DFT results

We ran r²SCAN on a Ca-for-La substitution in Mg10LaPd2 intermetallic (Fmmm) (substituted fraction x = 1/4) and found that its unit-cell edge length a is 5.739 Å, its b-axis lattice constant is 13.75 Å, its c lattice constant is 14.43 Å, its mean dopant–neighbour distance over the 20 closest atoms is 3.660 Å and its change in average atomic volume is -0.076 %. When a (010) slab of CrIrNi intermetallic (P21/m) (d_slab = 4.2 Å) is calculated with PET-OMat-S (machine-learned potential), the specific surface energy is 2.36 J/m2.